Simulation summary

Task: estimate the r2SCAN+rVV10 result for C7H8CuIN2O in P-1, No. 2.
Answer: stiffness coefficient c11 18.4 GPa, stiffness coefficient c12 11.6 GPa, stiffness coefficient c13 6.1 GPa, stiffness coefficient c22 27.2 GPa, stiffness coefficient c23 9.2 GPa and stiffness coefficient c33 21.6 GPa

Task: estimate the HSE result for NiPbNa2F8 in Cmmm, No. 65.
Answer: magnitude of the largest Ni magnetic moment within atomic spheres 1.73 μ_B

Q: What does r2SCAN+rVV10 give for BiBa4SbAt2 in P2/m, No. 10?
A: The magnitude of the Sb quadrupole coupling constant is 63.3 MHz and the highest pure quadrupole resonance frequency of antimony is 19.0 MHz.

Task: estimate the HSE result for MoGaO3 in C2/c, No. 15.
Answer: magnitude of the largest Mo magnetic moment within atomic spheres 1.73 μ_B